Relaxed structures from a DFT study of Ni on Si's site near the interface of pseudomorphic Si0.75Ge0.25 on Si(001)

They can include metastable forms and reference structures, such as a clean host or a free molecule. Learned potentials proposed many of the starting structures, and made any amorphous part.

A periodic cell (Ge30NiSi209, charge +2), relaxed in r2SCAN:
240
Lattice="12.174 0 0 0 12.174 0 0 0 32.9198" pbc="T T T"
Si 7.915 0.599 0.687
Si 11.563 1.853 0.691
Si 3.038 3.032 0.712
Si 6.68 4.286 0.691
Ge 10.344 5.473 0.715
Si 1.829 6.684 0.709
Si 5.469 7.925 0.706
Ge 9.122 9.134 0.712
Ge 0.629 10.308 0.689
Si 4.27 11.565 0.715
Ge 0.011 0.025 2.085
Si 3.657 1.215 2.081
Ge 7.307 2.443 2.083
Si 10.966 3.632 2.107
Si 2.405 4.85 2.063
Si 6.103 6.109 2.057
Si 9.749 7.31 2.119
Si 1.228 8.481 2.107
Si 4.856 9.739 2.087
Si 8.471 10.979 2.086
Ge 4.249 5.494 3.439
Si 7.912 6.708 3.438
Si 1.861 0.607 3.467
Si 5.47 1.795 3.461
Si 9.162 3.024 3.478
Si 0.602 4.272 3.46
Si 11.581 7.893 3.476
Si 3.039 9.133 3.465
Si 6.672 10.351 3.461
Ge 10.308 11.565 3.492
Si 6.087 0.001 4.841
Si 3.609 7.318 4.841
Si 7.294 8.516 4.793
Si 10.969 9.71 4.829
Si 2.461 10.97 4.824
Si 9.718 1.237 4.896
Ge 1.206 2.431 4.868
Ge 4.866 3.624 4.876
Ge 8.529 4.875 4.852
Si 0.001 6.076 4.856
Si 7.888 0.63 6.228
Si 1.82 6.681 6.225
Ge 5.48 7.879 6.203
Ge 9.136 9.078 6.208
Ge 0.616 10.365 6.223
Si 4.259 11.61 6.198
Si 11.534 1.82 6.272
Si 3.027 3.043 6.281
Si 6.708 4.246 6.26
Si 10.38 5.461 6.252
Si 12.166 0.022 7.647
Si 3.651 1.218 7.618
Si 7.305 2.434 7.62
Si 10.95 3.647 7.638
Si 2.424 4.873 7.619
Si 6.078 6.049 7.622
Si 9.723 7.245 7.621
Si 1.202 8.497 7.583
Ge 4.879 9.783 7.597
Ge 8.535 10.966 7.627
Si 1.835 0.617 8.99
Si 5.479 1.84 8.97
Si 9.123 3.025 9.004
Si 0.611 4.261 8.998
Si 4.259 5.439 8.981
Si 7.901 6.644 8.979
Ge 11.557 7.911 9.01
Ge 3.002 9.149 8.992
Si 6.699 10.344 9.011
Si 10.374 11.569 9.035
Si 1.241 2.445 10.35
Ge 6.114 0.024 10.382
Si 9.729 1.213 10.377
Si 4.868 3.635 10.365
Si 8.483 4.846 10.36
Si 0.022 6.064 10.386
Ge 3.649 7.269 10.389
Ge 7.307 8.487 10.389
Si 10.947 9.751 10.419
Si 2.372 10.98 10.384
Si 3.054 3.034 11.738
Ge 10.318 5.507 11.744
Si 7.947 0.629 11.791
Ge 11.599 1.793 11.751
Si 6.665 4.258 11.757
Si 1.825 6.659 11.795
Si 5.465 7.855 11.806
Si 9.124 9.155 11.789
Si 0.605 10.326 11.78
Ge 4.222 11.574 11.766
Si 7.332 2.471 13.126
Si 2.567 4.863 13.133
Si 9.655 7.323 13.143
Si 1.23 8.497 13.132
Si 3.617 1.245 13.151
Ge 10.998 3.67 13.173
Si 5.969 6.016 13.189
Ge 4.87 9.705 13.187
Si 8.523 10.976 13.156
Si 0.013 12.128 13.165
Si 1.841 0.55 14.515
Ge 5.463 1.91 14.523
Si 9.116 3.091 14.538
Si 0.73 4.269 14.519
Ni 4.22 5.508 14.524
Si 7.829 6.697 14.531
Ge 11.53 7.928 14.514
Si 6.715 10.385 14.545
Si 10.352 11.558 14.518
Si 3.035 9.033 14.556
Si 6.074 0.024 15.919
Ge 9.722 1.231 15.902
Ge 1.244 2.407 15.912
Si 4.83 3.829 15.884
Si 8.508 4.904 15.901
Ge 0.035 6.067 15.922
Si 3.72 7.202 15.925
Si 7.298 8.545 15.902
Si 10.943 9.769 15.917
Si 2.444 10.907 15.9
Si 7.88 0.614 17.294
Si 11.561 1.835 17.305
Si 3.077 3.084 17.285
Si 6.689 4.309 17.27
Si 10.332 5.473 17.285
Si 1.876 6.696 17.307
Si 5.496 7.931 17.286
Si 9.128 9.137 17.272
Si 0.609 10.353 17.267
Si 4.254 11.566 17.261
Si 0.003 0.005 18.641
Si 3.671 1.228 18.63
Si 7.287 2.455 18.631
Si 9.741 7.313 18.635
Si 1.226 8.542 18.642
Si 4.866 9.758 18.646
Si 8.514 10.959 18.641
Si 10.95 3.662 18.651
Si 2.441 4.876 18.671
Si 6.095 6.112 18.658
Si 1.832 0.628 19.99
Si 5.481 1.839 20.005
Si 9.12 3.055 20.001
Si 0.602 4.27 20.014
Si 4.271 5.491 20.018
Si 7.927 6.71 20.014
Si 11.571 7.917 19.995
Si 3.048 9.143 20.006
Si 6.698 10.354 20.007
Si 10.347 11.569 19.996
Si 6.088 0.01 21.365
Si 9.733 1.223 21.358
Si 1.216 2.443 21.366
Si 4.871 3.661 21.373
Si 8.522 4.878 21.369
Si 12.172 6.1 21.369
Si 3.653 7.318 21.372
Si 7.305 8.532 21.372
Si 10.956 9.747 21.36
Si 2.439 10.976 21.36
Si 7.917 0.613 22.726
Si 11.562 1.833 22.722
Si 3.043 3.053 22.727
Si 6.699 4.267 22.731
Si 10.35 5.486 22.73
Si 1.827 6.707 22.728
Si 5.481 7.922 22.731
Si 9.136 9.139 22.728
Si 0.61 10.36 22.718
Si 4.264 11.576 22.725
Si 12.169 0.008 24.085
Si 3.65 1.228 24.088
Si 7.305 2.439 24.088
Si 10.956 3.659 24.088
Si 2.432 4.88 24.088
Si 6.087 6.094 24.09
Si 9.738 7.312 24.089
Si 1.216 8.535 24.086
Si 4.87 9.75 24.088
Si 8.522 10.964 24.091
Si 1.824 0.617 25.446
Si 5.479 1.83 25.447
Si 9.132 3.046 25.449
Si 0.609 4.268 25.449
Si 4.261 5.484 25.447
Si 11.566 7.922 25.448
Si 3.044 9.14 25.446
Si 6.696 10.354 25.45
Si 7.915 6.7 25.45
Si 10.349 11.572 25.452
Si 6.083 0.006 26.81
Si 9.738 1.224 26.815
Si 1.216 2.443 26.81
Si 4.868 3.657 26.807
Si 8.518 4.872 26.81
Si 12.172 6.095 26.809
Si 3.65 7.312 26.805
Si 7.305 8.527 26.809
Si 10.955 9.746 26.812
Si 2.433 10.966 26.807
Si 7.91 0.613 28.171
Si 11.568 1.833 28.174
Si 3.046 3.048 28.169
Si 6.693 4.261 28.17
Si 10.346 5.479 28.168
Si 1.828 6.702 28.167
Si 5.479 7.914 28.164
Si 9.13 9.136 28.171
Si 0.611 10.353 28.169
Si 4.258 11.571 28.171
Si 0.004 0.006 29.529
Si 3.651 1.225 29.534
Si 7.297 2.436 29.534
Si 10.955 3.658 29.538
Si 2.435 4.877 29.528
Si 6.077 6.088 29.527
Si 9.732 7.305 29.526
Si 1.219 8.528 29.529
Si 4.87 9.739 29.522
Si 8.519 10.963 29.532
Si 1.829 0.611 30.895
Si 5.474 1.829 30.902
Si 9.125 3.042 30.892
Si 0.617 4.266 30.891
Si 4.256 5.481 30.898
Si 7.903 6.698 30.884
Si 11.564 7.908 30.878
Si 3.054 9.126 30.889
Si 6.691 10.351 30.888
Si 10.351 11.575 30.886
Si 8.493 4.869 32.239
Si 0.017 6.098 32.246
Si 7.273 8.517 32.242
Si 10.951 9.737 32.221
Si 2.471 10.962 32.24
Si 6.084 -0.001 32.258
Si 9.74 1.221 32.259
Si 1.218 2.44 32.255
Si 4.855 3.656 32.264
Si 3.648 7.306 32.266

A periodic cell (Ge30NiSi209, charge +1, net moment 1 μB), relaxed in r2SCAN:
240
Lattice="12.174 0 0 0 12.174 0 0 0 32.9198" pbc="T T T"
Si 7.92 0.601 0.691
Si 11.569 1.855 0.695
Si 3.043 3.033 0.713
Si 6.686 4.288 0.694
Ge 10.349 5.478 0.718
Si 1.834 6.686 0.711
Si 5.475 7.927 0.71
Ge 9.126 9.137 0.717
Ge 0.633 10.31 0.693
Si 4.275 11.565 0.718
Ge 0.021 0.028 2.089
Si 3.668 1.217 2.083
Ge 7.319 2.446 2.086
Si 10.977 3.637 2.107
Si 2.416 4.853 2.064
Si 6.115 6.112 2.06
Si 9.76 7.314 2.124
Si 1.239 8.484 2.11
Si 4.867 9.741 2.092
Si 8.482 10.981 2.091
Ge 4.259 5.499 3.441
Si 7.922 6.713 3.443
Si 1.874 0.611 3.469
Si 5.48 1.8 3.464
Si 9.174 3.033 3.479
Si 0.613 4.278 3.461
Si 11.592 7.901 3.481
Si 3.049 9.138 3.47
Si 6.683 10.355 3.467
Ge 10.318 11.572 3.499
Si 6.101 0.007 4.843
Si 3.625 7.322 4.844
Si 7.312 8.52 4.799
Si 10.989 9.719 4.835
Si 2.477 10.977 4.829
Si 9.736 1.249 4.895
Ge 1.225 2.438 4.867
Ge 4.882 3.63 4.878
Ge 8.546 4.881 4.856
Si 0.018 6.082 4.857
Si 7.904 0.645 6.224
Si 1.835 6.688 6.227
Ge 5.494 7.887 6.208
Ge 9.156 9.084 6.211
Ge 0.634 10.378 6.233
Si 4.273 11.618 6.204
Si 11.555 1.828 6.27
Si 3.044 3.052 6.284
Si 6.721 4.255 6.264
Si 10.399 5.468 6.253
Si 3.672 1.23 7.622
Si 7.32 2.442 7.622
Si 10.981 3.654 7.636
Si 2.447 4.882 7.623
Si 6.098 6.056 7.625
Si 9.749 7.25 7.626
Si 1.224 8.504 7.585
Ge 4.897 9.79 7.6
Ge 8.559 10.984 7.615
Si 0.018 0.042 7.657
Si 1.858 0.645 9.007
Si 5.492 1.854 8.981
Si 9.152 3.03 8.991
Si 0.636 4.271 9.005
Si 4.278 5.449 8.988
Si 7.925 6.653 8.974
Ge 11.584 7.915 9.017
Ge 3.019 9.152 8.998
Si 6.727 10.364 8.996
Si 10.393 11.581 9.03
Si 8.518 4.845 10.341
Ge 6.132 0.029 10.379
Si 9.747 1.221 10.374
Si 1.279 2.478 10.381
Si 4.89 3.65 10.377
Si 0.061 6.069 10.402
Ge 3.676 7.276 10.4
Ge 7.332 8.51 10.365
Si 10.964 9.762 10.414
Si 2.391 10.99 10.378
Si 6.715 4.263 11.737
Ge 10.342 5.521 11.735
Si 7.961 0.636 11.792
Ge 11.618 1.797 11.751
Si 3.091 3.078 11.796
Si 1.86 6.669 11.827
Si 5.511 7.874 11.784
Si 9.142 9.163 11.778
Si 0.618 10.341 11.77
Ge 4.235 11.574 11.764
Si 3.625 1.238 13.149
Si 7.341 2.474 13.121
Si 6.119 6.063 13.105
Si 9.69 7.337 13.137
Si 1.242 8.519 13.123
Ge 10.974 3.666 13.16
Si 2.528 4.884 13.215
Ge 4.886 9.702 13.178
Si 8.531 10.975 13.151
Si 0.017 12.128 13.166
Si 1.846 0.538 14.514
Ge 5.459 1.916 14.515
Si 9.109 3.087 14.548
Si 7.879 6.71 14.517
Ge 11.553 7.939 14.505
Si 3.043 9.023 14.54
Si 6.719 10.389 14.543
Si 10.353 11.554 14.517
Si 0.679 4.245 14.563
Ni 2.973 5.06 15.421
Si 6.063 0.025 15.913
Ge 9.705 1.218 15.906
Ge 1.203 2.361 15.936
Si 4.783 3.799 15.88
Si 8.49 4.902 15.901
Ge 12.154 6.068 15.944
Si 3.654 7.164 15.883
Si 7.294 8.537 15.891
Si 10.934 9.762 15.918
Si 2.44 10.886 15.895
Si 6.646 4.314 17.242
Si 5.468 7.875 17.23
Si 7.86 0.604 17.295
Si 11.524 1.81 17.329
Si 3.039 3.065 17.302
Si 10.29 5.457 17.31
Si 1.843 6.674 17.32
Si 9.112 9.127 17.271
Si 0.598 10.344 17.265
Si 4.243 11.551 17.253
Si 3.652 1.199 18.637
Si 7.256 2.455 18.612
Si 9.719 7.307 18.645
Si 1.206 8.536 18.647
Si 4.847 9.716 18.608
Si 8.497 10.947 18.64
Si 10.925 3.646 18.666
Si 2.409 4.856 18.698
Si 6.077 6.101 18.651
Si 12.158 12.155 18.654
Si 1.811 0.612 19.998
Si 5.463 1.828 20
Si 9.086 3.045 19.998
Si 0.572 4.254 20.033
Si 4.256 5.479 20.017
Si 7.9 6.7 20.015
Si 11.552 7.904 20
Si 3.037 9.127 19.997
Si 6.672 10.326 19.988
Si 10.324 11.552 20.004
Si 6.071 12.162 21.35
Si 9.711 1.212 21.355
Si 1.198 2.427 21.375
Si 4.856 3.649 21.372
Si 8.503 4.868 21.37
Si 12.155 6.09 21.379
Si 3.64 7.305 21.371
Si 7.287 8.521 21.372
Si 10.942 9.733 21.365
Si 2.428 10.958 21.359
Si 7.895 0.596 22.72
Si 11.54 1.82 22.723
Si 3.028 3.043 22.729
Si 6.682 4.256 22.733
Si 10.33 5.475 22.733
Si 1.813 6.697 22.73
Si 5.465 7.912 22.733
Si 9.118 9.125 22.73
Si 0.597 10.348 22.72
Si 4.25 11.565 22.722
Si 3.641 1.216 24.086
Si 7.293 2.425 24.085
Si 10.944 3.648 24.089
Si 2.423 4.87 24.09
Si 6.075 6.084 24.092
Si 9.725 7.301 24.093
Si 1.207 8.525 24.088
Si 4.86 9.741 24.088
Si 8.511 10.953 24.09
Si 12.158 12.171 24.085
Si 1.813 0.61 25.445
Si 5.468 1.822 25.448
Si 9.119 3.036 25.448
Si 0.598 4.26 25.449
Si 4.25 5.476 25.45
Si 11.555 7.913 25.449
Si 3.034 9.133 25.448
Si 7.902 6.691 25.453
Si 6.686 10.345 25.45
Si 10.338 11.563 25.451
Si 9.733 1.216 26.815
Si 1.212 2.436 26.81
Si 4.863 3.649 26.808
Si 8.512 4.862 26.81
Si 12.166 6.087 26.811
Si 3.644 7.306 26.806
Si 7.298 8.52 26.811
Si 10.949 9.738 26.812
Si 2.427 10.96 26.808
Si 6.079 12.172 26.811
Si 7.905 0.607 28.172
Si 11.563 1.828 28.174
Si 3.041 3.044 28.171
Si 6.687 4.256 28.172
Si 10.34 5.473 28.169
Si 1.822 6.698 28.169
Si 5.472 7.91 28.166
Si 9.124 9.131 28.173
Si 0.605 10.349 28.169
Si 4.253 11.566 28.172
Si 0.004 0.002 29.531
Si 3.651 1.221 29.536
Si 7.298 2.432 29.536
Si 10.955 3.654 29.539
Si 2.436 4.873 29.529
Si 6.077 6.084 29.53
Si 9.732 7.3 29.527
Si 1.219 8.525 29.531
Si 4.87 9.736 29.525
Si 8.519 10.959 29.535
Si 1.828 0.61 30.897
Si 5.475 1.827 30.905
Si 9.125 3.041 30.895
Si 0.616 4.265 30.893
Si 4.256 5.48 30.9
Si 7.902 6.696 30.886
Si 11.563 7.908 30.88
Si 3.053 9.126 30.891
Si 6.691 10.35 30.891
Si 10.351 11.573 30.889
Si 8.499 4.869 32.242
Si 0.022 6.099 32.248
Si 7.279 8.517 32.245
Si 10.956 9.736 32.224
Si 2.477 10.961 32.244
Si 9.746 1.22 32.262
Si 1.224 2.439 32.257
Si 4.861 3.655 32.267
Si 3.654 7.306 32.269
Si 6.09 12.172 32.262

A periodic cell (Ge30NiSi209, charge +1, net moment 1 μB), relaxed in r2SCAN:
240
Lattice="12.174 0 0 0 12.174 0 0 0 32.9198" pbc="T T T"
Si 7.916 0.595 0.692
Si 11.564 1.848 0.696
Si 3.039 3.027 0.714
Si 6.682 4.282 0.694
Ge 10.344 5.47 0.719
Si 1.83 6.679 0.711
Si 5.471 7.921 0.709
Ge 9.123 9.13 0.716
Ge 0.63 10.304 0.694
Si 4.271 11.559 0.719
Ge 0.015 0.019 2.09
Si 3.66 1.209 2.085
Ge 7.311 2.438 2.087
Si 10.968 3.625 2.11
Si 2.407 4.844 2.065
Si 6.108 6.103 2.06
Si 9.753 7.304 2.122
Si 1.231 8.473 2.11
Si 4.861 9.731 2.091
Si 8.476 10.972 2.091
Ge 4.251 5.486 3.44
Si 7.916 6.7 3.442
Si 1.865 0.6 3.471
Si 5.473 1.787 3.465
Si 9.164 3.017 3.483
Si 0.603 4.265 3.463
Si 11.583 7.886 3.481
Si 3.043 9.124 3.467
Si 6.677 10.341 3.466
Ge 10.311 11.558 3.499
Si 3.615 7.306 4.843
Si 7.303 8.504 4.799
Si 10.977 9.7 4.835
Si 2.469 10.96 4.825
Si 6.093 12.165 4.842
Si 9.724 1.228 4.9
Ge 1.212 2.424 4.871
Ge 4.872 3.616 4.877
Ge 8.536 4.867 4.858
Si 0.006 6.066 4.86
Si 7.894 0.615 6.231
Si 1.825 6.668 6.226
Ge 5.484 7.867 6.206
Ge 9.145 9.062 6.215
Ge 0.625 10.355 6.227
Si 4.265 11.596 6.199
Si 11.54 1.812 6.276
Si 3.034 3.035 6.284
Si 6.712 4.237 6.263
Si 10.386 5.452 6.26
Si 0.005 0.015 7.648
Si 3.659 1.205 7.613
Si 7.313 2.42 7.616
Si 10.964 3.638 7.646
Si 2.435 4.864 7.624
Si 6.085 6.036 7.626
Si 9.736 7.231 7.637
Si 1.21 8.483 7.583
Ge 4.886 9.768 7.598
Ge 8.541 10.948 7.63
Si 1.845 0.614 8.995
Si 5.488 1.817 8.963
Si 9.131 3.011 9.001
Si 0.624 4.258 9.011
Si 4.266 5.431 8.99
Si 7.904 6.633 8.986
Ge 11.574 7.896 9.024
Ge 3.006 9.132 8.991
Si 6.706 10.319 9.015
Si 10.385 11.554 9.028
Ge 6.126 0 10.374
Si 9.75 1.197 10.367
Si 1.254 2.442 10.362
Si 4.883 3.611 10.352
Si 8.505 4.833 10.356
Si 0.047 6.054 10.414
Ge 3.656 7.26 10.398
Ge 7.303 8.463 10.407
Si 10.953 9.741 10.42
Si 2.375 10.963 10.373
Ge 10.326 5.501 11.75
Si 7.969 0.598 11.774
Ge 11.606 1.789 11.756
Si 3.083 3.032 11.764
Si 6.684 4.225 11.753
Si 1.854 6.655 11.831
Si 5.461 7.82 11.833
Si 9.128 9.14 11.787
Si 0.607 10.324 11.777
Ge 4.228 11.538 11.75
Si 3.622 1.196 13.133
Si 7.373 2.429 13.109
Si 9.652 7.314 13.147
Si 1.224 8.504 13.137
Ge 11.01 3.667 13.178
Si 2.566 4.864 13.19
Si 5.998 5.982 13.198
Ge 4.868 9.686 13.191
Si 8.532 10.957 13.156
Si 0.018 12.123 13.167
Ni 4.678 4.202 13.61
Si 1.834 0.57 14.521
Ge 5.496 1.832 14.493
Si 9.126 3.088 14.54
Si 0.723 4.278 14.541
Si 7.83 6.683 14.541
Ge 11.522 7.931 14.516
Si 6.719 10.366 14.544
Si 10.354 11.554 14.519
Si 3.011 9.076 14.562
Si 4.847 3.773 15.82
Ge 9.724 1.226 15.904
Ge 1.23 2.415 15.918
Si 8.517 4.899 15.907
Ge 0.023 6.078 15.934
Si 7.296 8.533 15.909
Si 10.939 9.77 15.924
Si 2.428 10.933 15.903
Si 6.085 12.155 15.939
Si 3.644 7.312 15.963
Si 3.078 3.111 17.249
Si 6.665 4.323 17.231
Si 7.88 0.622 17.299
Si 11.553 1.839 17.313
Si 10.325 5.478 17.295
Si 1.85 6.719 17.324
Si 5.475 7.939 17.277
Si 9.119 9.14 17.276
Si 0.599 10.363 17.275
Si 4.239 11.575 17.268
Si 12.169 0.01 18.648
Si 3.668 1.255 18.614
Si 7.266 2.472 18.616
Si 6.081 6.117 18.643
Si 9.735 7.319 18.642
Si 4.864 9.763 18.647
Si 8.507 10.963 18.647
Si 10.943 3.666 18.657
Si 2.438 4.886 18.662
Si 1.21 8.553 18.656
Si 1.829 0.645 19.983
Si 5.471 1.851 20.002
Si 9.103 3.066 19.993
Si 0.601 4.277 20.011
Si 4.263 5.5 20.013
Si 7.909 6.715 20.006
Si 11.556 7.931 20.009
Si 3.039 9.156 20.008
Si 6.687 10.366 20.013
Si 10.337 11.578 20.003
Si 6.083 0.023 21.367
Si 9.719 1.234 21.355
Si 1.211 2.452 21.365
Si 4.865 3.672 21.371
Si 8.513 4.887 21.366
Si 12.17 6.106 21.368
Si 3.648 7.327 21.369
Si 7.297 8.538 21.37
Si 10.945 9.756 21.369
Si 2.437 10.991 21.357
Si 7.907 0.624 22.73
Si 11.552 1.842 22.718
Si 3.036 3.062 22.727
Si 6.691 4.276 22.731
Si 10.343 5.492 22.725
Si 1.822 6.715 22.727
Si 5.473 7.929 22.731
Si 9.123 9.146 22.732
Si 0.605 10.373 22.717
Si 4.257 11.588 22.727
Si 12.163 0.018 24.084
Si 3.646 1.236 24.089
Si 7.3 2.449 24.091
Si 10.951 3.665 24.086
Si 2.429 4.887 24.088
Si 6.082 6.101 24.091
Si 9.734 7.317 24.088
Si 1.213 8.544 24.082
Si 4.865 9.758 24.087
Si 8.515 10.972 24.092
Si 1.818 0.625 25.446
Si 5.474 1.837 25.45
Si 0.604 4.274 25.448
Si 4.256 5.49 25.449
Si 11.562 7.928 25.446
Si 3.039 9.147 25.446
Si 9.128 3.053 25.45
Si 7.911 6.705 25.45
Si 6.689 10.36 25.451
Si 10.343 11.578 25.451
Si 6.08 0.011 26.812
Si 9.736 1.228 26.815
Si 1.213 2.449 26.811
Si 4.865 3.662 26.809
Si 8.516 4.876 26.812
Si 12.169 6.1 26.809
Si 3.647 7.317 26.805
Si 7.302 8.531 26.809
Si 10.953 9.75 26.81
Si 2.429 10.971 26.807
Si 7.907 0.615 28.172
Si 11.565 1.836 28.175
Si 3.043 3.052 28.171
Si 6.69 4.264 28.173
Si 10.344 5.482 28.17
Si 1.825 6.705 28.168
Si 5.476 7.917 28.165
Si 9.127 9.139 28.171
Si 0.608 10.355 28.169
Si 4.254 11.574 28.172
Si 0.003 0.006 29.531
Si 3.649 1.226 29.536
Si 7.297 2.437 29.536
Si 10.954 3.659 29.539
Si 2.434 4.879 29.53
Si 6.077 6.089 29.53
Si 9.732 7.306 29.527
Si 1.219 8.529 29.531
Si 4.869 9.741 29.524
Si 8.518 10.964 29.534
Si 1.827 0.61 30.897
Si 5.473 1.828 30.905
Si 9.124 3.041 30.895
Si 0.615 4.265 30.894
Si 4.255 5.481 30.9
Si 7.902 6.697 30.886
Si 11.563 7.908 30.881
Si 3.053 9.126 30.891
Si 6.69 10.35 30.89
Si 10.351 11.574 30.888
Si 8.495 4.867 32.242
Si 0.018 6.096 32.249
Si 7.275 8.515 32.245
Si 10.953 9.735 32.224
Si 2.473 10.959 32.244
Si 9.742 1.218 32.262
Si 1.219 2.437 32.258
Si 4.856 3.653 32.267
Si 3.649 7.303 32.269
Si 6.086 12.17 32.262
